First-principles data

| formula | symmetry | system | theory | ionisation energy [eV] |
|---|---|---|---|---|
| As2Mg2Sr (10-11) | P-3m1 | - | r²SCAN+rVV10 | 3.96 |
| Cl3InNa (001) | P21 | - | DFT (r2SCAN) | 6.03 |
| zincblende beryllium polonide (110) | - | - | DFT (r2SCAN) | 4.91 |
| AuCdO2 (-111) | P-1 | - | DFT (r2SCAN) | 5.92 |
| AsMgPSi (010) | Cc | - | DFT (r2SCAN) | 5.59 |
| clinopyroxene manganese metagermanate (110) | - | - | r²SCAN+U | 5.94 |
| HfSnO4 | P2/c | (111) surface | DFT (r2SCAN) | 7.20 |
| matlockite (PbClF) | P4/nmm | (001) surface | r²SCAN+rVV10 | 7.58 |
| AlFeO3 (0001) | R-3 | - | r²SCAN+U | 5.51 |
| Al2TeS2 | I41md | (110) surface | DFT (r2SCAN) | 5.63 |
| La3ScO6 | R-3 | (21-34) surface | DFT (r2SCAN) | 4.30 |
| grossite (calcium dialuminate) | - | (100) slab | DFT (r2SCAN) | 7.29 |